Computed values

When InCdMgLi (space group F-43m) is calculated with r2SCAN, for the best-conducting or the mean polarisation (remark: above a zero of ε1 at 0.92 eV that is too damped to count), the energy ħω_pl of the lowest plasma resonance (highest-conductivity or mean polarisation) is 10.18 eV.